Simulation summary

According to r2SCAN meta-GGA, AlAgSr2 (Amm2, no. 38) has a DOS within ~0.2 eV of EF of 0.785 states/eV per atom, an average Fermi velocity of 4.170 10⁵ m/s, a direction-averaged ωp of 3.904 eV and a mean ρ0 × λ over crystal directions of 16.97 10⁻¹⁶ Ω m².

At the DFT (PBEsol) level, La6SbAs2Te3 (C2/m, no. 12) shows a bulk modulus B0 of 65 GPa.